Computed values

## rock salt germanium carbide
MS-PBEl results
average volume per atom: 10.4 Å^3/atom

## hexagonal NbAl<sub>5</sub> (#182)
GGA-PBEsol results
DOS within ~0.4 eV of E<sub>F</sub>: 0.571 states/eV per atom

## rhombohedral MgMn<sub>6</sub>Se<sub>5</sub>Te<sub>2</sub> (#160)
r²SCAN results
remark: not the ground state
ΔH<sub>f</sub>: -0.85 eV/atom

## SrPdF6 (Fm-3m)
HSEsol results
remark: without LO-TO splitting
ω<sub>max</sub>(Γ): 653 1/cm

## tetragonal V<sub>4</sub>CrNi (#123)
PET-OMat-S (machine-learned potential) results
remark: without LO-TO splitting
ω<sub>max</sub>(Γ): 308 1/cm

## rhombohedral Hg<sub>2</sub>Cu<sub>3</sub>S<sub>5</sub> (#160)
GGA-PBEsol results
remark: without LO-TO splitting
ω<sub>max</sub>(Γ): 324 1/cm

## cubic Ba<sub>2</sub>TiPtO<sub>6</sub> (#225)
GGA-PBEsol results
remark: doubtful
static dielectric constant: 36.3

## trigonal MgBeZnSe<sub>3</sub> (#156)
r²SCAN results
ΔH<sub>f</sub>: -1.02 eV/atom

## Sr2PtSe (P4/mmm)
WC results
theoretical electronic band gap: 1.16 eV

## Ba2Ca6Zn3Ag (I4mm)
r2SCAN+SOC results
DOS within ~0.4 eV of E<sub>F</sub>: 0.823 states/eV per atom

## c-trizirconium tetranitride (#220), biaxial ε<sub>∥</sub> = +0.5%, (110) plane
GGA-PBEsol results
remark: without LO-TO splitting
ω<sub>max</sub>(Γ): 648 1/cm

## InGaAlN3 (P3m1)
PET-MAD-S 1.6+D3(BJ) (machine-learned potential) results
ΔH<sub>f</sub>: -0.76 eV/atom